LuTaN₂ (P6₃/mmc) by DFT-PBEsol -> density of states within about 0.2 eV of the Fermi level 0.024 states/eV per atom, shear modulus (Hill average) 194.0 GPa, Young's modulus (Hill average) 472.2 GPa, elastic constant C11 526.5 GPa, elastic constant C12 153.6 GPa, elastic constant C13 148.9 GPa
CaYFe₂O₅ (P4/mmm) by HSE12s -> density of states within about 0.2 eV of the Fermi level 0.030 states/eV per atom, spin polarisation near the Fermi level -100 %, largest spin moment on one atom 4.038 μB
V₂MoNi (P4/mmm) by HSE12s -> density of states within about 0.2 eV of the Fermi level 0.837 states/eV per atom, mean Fermi velocity 3.306 10⁵ m/s
Hf₂Pt₂Co₂ZnGa (P4̄m2), +2.25% uniaxial strain along [110], other dimensions held by TM -> density of states within about 0.2 eV of the Fermi level 0.279 states/eV per atom, spin polarisation near the Fermi level 77.10 %, largest spin moment on one atom 1.393 μB
TiV₂W (Immm) by DFT-HSE06 -> density of states within about 0.2 eV of the Fermi level 0.958 states/eV per atom, mean Fermi velocity 3.956 10⁵ m/s
BaNiBiO₆ (P312) by DFT-PBEsol (remark: doubtful: the average over energy may be far from the value at the Fermi level itself, and can even change the other way) -> density of states within about 0.2 eV of the Fermi level 0.958 states/eV per atom
Co2Pt (P-3m1), -1% biaxial strain in the (0001) plane by DFT-r2SCAN -> density of states within about 0.2 eV of the Fermi level 0.676 states/eV per atom, mean Fermi velocity 4.630 10⁵ m/s, spin polarisation near the Fermi level -59.50 %, largest spin moment on one atom 2.051 μB
Hf3S4Te2 (P3m1) by rev-vdW-DF2 -> density of states within about 0.2 eV of the Fermi level 0.260 states/eV per atom